First-principles data

[rVV10] 1T-VSe2 in P-3m1, #164, Si at the Se position, 1 out of 18: a = 3.401 Å, length of lattice vector c = 6.098 Å, average distance from the impurity site to the 3 nearest atoms = 2.503 Å, volumetric strain based on volume per atom = -2.126 %
[r2SCAN] B2 TiCo in Pm-3m: a = 2.989 Å; vs expt.: a = 2.994 Å (bcc, 298 K)